DFT results

Formula	Space group	Theory	Remark	ΔE_mix vs. R-3m Nb2CuAl3 and R-3m Ti2CuAl3 [meV/atom]
TiNbCuAl3	R3m, rhombohedral	vdW-DF-cx	doubtful: it includes the strain energy of another functional's geometry	4.475